DFT results

* BaIr2BAs (I4mm), (100) surface, 7.9 Å film: DFT-HSE06 (remark: doubtful: it includes the strain energy of another functional's geometry) surface energy 1.28 J/m2
* HfPd₄Pt₃ (010) (Immm), 9.9 Å film: BEEF-vdW density of states within about 0.2 eV of the Fermi level 0.835 states/eV per atom
* AuCl₂Cs₄H (P2/m), point defect S_{Cl} (site 1 of 2), 1 in 8: DFT-PBEsol substitution energy 3.15 eV
* C₂TaZr₂ (C2/c), point defect V_{C}×, 30-atom cell: DFT-HSE06 density of states within about 0.4 eV of the Fermi level 0.328 states/eV per atom
* AlSn₄ (001) (Ccce), 13.2 Å film: DFT-HSE06 calculated band gap 0.00 eV
* CaMgGa2 (Fm-3m), (110) surface, 4.9 Å film: DFT (LDA) (remark: doubtful) work function 2.78 eV
* Ba2MgAl2As4 (C2/m), (010) surface, 4.0 Å film: SCAN+rVV10 ionization potential 3.72 eV
* Al₈AuCaCu₃ (C2/m): DFT-r2SCAN density of states within about 0.4 eV of the Fermi level 0.215 states/eV per atom
* SrPdGa2 (R-3m), (11-20) surface, 4.3 Å film: DFT (LDA) (remark: doubtful: it includes the strain energy of another functional's geometry) surface energy 1.09 J/m2
* CoCuP₂Sr₂ (112̄0) (P6̄m2), 3.9 Å film: HSE12s magnetic moment 0.33 μB/atom
* kesterite-type Cu₂GeTe₄Zn, point defect Ga_{Ge}, 1 in 5: DFT-HSE06 (remark: doubtful) calculated widest gap near the Fermi level 0.582 eV, calculated gap between filled and empty levels 0.000 eV
* Ga7AlP8 (Cm): DFT-HSE06 lattice constant a 13.01 Å, lattice constant b 3.854 Å, lattice constant c 13.35 Å, β of the conventional cell 99.85 °
* AlGe₂Pd₇ (I4/mmm), point defect Al_{Ge}×, 30-atom cell, from the pure elements: DFT-r2SCAN formation energy -0.63 eV
* O₈Si₂Sr₃V (P3̄m1), point defect v_{Si}×, 42-atom cell, from the pure elements: BEEF-vdW (remark: doubtful: it includes the strain energy of another functional's geometry) formation energy 3.98 eV
* PtSeTe (010) (C2/m), 9.9 Å film: DFT-PBEsol density of states within about 0.2 eV of the Fermi level 0.474 states/eV per atom
* RbNaMg2P2 (P4mm), Ba substituting for Rb, 1 in 8: DFT-HSE06 (remark: doubtful: the k-mesh, or the interpolation on it, may be too coarse) calculated widest gap near the Fermi level 1.607 eV, net spin moment of the cell 1 μB, largest spin moment on one atom 0.013 μB